- Hf$_3$Zr$_3$S$_2$Se$_{10}$ [Cm]: r2SCAN+D3(BJ) enthalpy of mixing ΔH$_{mix}$ from the P31m end members Zr$_3$SSe$_5$ and Hf$_3$SSe$_5$ 0.782 meV per atom